Compound  Symmetry  Functional  Remark  m_e* [mₑ]
CsSrTlCl6  P312  r²SCAN+SOC  -  1.32
Tl2HfCl2Br4  C2/m  DFT (PBEsol)  -  1.28
CuAu-ordered silver indium selenide  -  TASK  -  0.11
Rb2NaKH4  Cmmm  WC  -  0.50
K5H4F  Immm  DFT (r2SCAN)  -  0.66
BaSrTiTe4  P2_1/m  DFT (PBEsol)  -  1.01
ordered In0.5Ga0.5YN2  R3m  MS0  -  0.14
CsGeSe3  P-1  TASK  doubtful  1.10